Computed values

Crystal	System	Method	Remark	NQCC C_Q for Ga-71 [MHz]
InGaZnO4 (amorphous)	Ga atom (bonded to 4 O; to 5 O without the defect; 3.53 Å from the defect) at an O vacancy holding two H (charge +2; as one H on metal and a hydroxyl; the missing O was bonded to 3 In and 1 Zn; nearest metals Zn at 1.7 Å, In at 2.2 Å, In at 2.3 Å, In at 2.5 Å and Zn at 3.0 Å)	HSE06 on r2SCAN geometries	such values missed their lab check; a learned potential made the glass; the sign means little, as η is near 1	-9.2